DFT results

hydroxylated monoclinic ZrO₂(001) with a bridging OH coverage of 7.5 per nm², in which 3.7 OH per nm² have been replaced by F, surface area of 1.07 nm² per cell by RPBE//r2SCAN+rVV10 → change in vacuum level on surface modification, aligned to the potential in the slab interior 0.71 eV
a-InGaZnO (In:Ga:Zn = 3:2:1), O atom (bonded to 2 In and 2 Ga; 3.62 Å from the defect) at interstitial H (charge -1; as H on metal; nearest metals In at 1.8 Å, Ga at 2.4 Å, Ga at 2.9 Å, In at 2.9 Å and Zn at 3.0 Å) by r²SCAN (remark: such values missed their lab check; a learned potential made the glass; usually not the lowest form at this charge) → ¹⁷O quadrupole coupling constant (C_Q) 2.65 MHz, ηQ 0.73